{"formula": "β-Si₃N₄(0001) (surface groups per nm²: 6.0 Si-H, 6.0 NH)", "case": "reaction N-H* + RuO4 → N-RuO3(OH)*, simulation cell cross-section 1.50 nm²", "xc": "r2SCAN+rVV10", "remark": "this method missed its lab check on barriers; an electron probably moves on adsorption", "activation energy Ea referenced to the adsorbed state [eV]": 1.71}
{"formula": "pre-reactive complex of the abstraction TiF₄ + SiH₃ → TiF₃ + SiH₃F in the gas phase", "case": "calculated as a doublet", "xc": "PBE0-D3(BJ)//ωB97X-D3(BJ)", "remark": "not checked against measurements", "298 K enthalpy referenced to the isolated reactants [kJ mol⁻¹]": -8.0}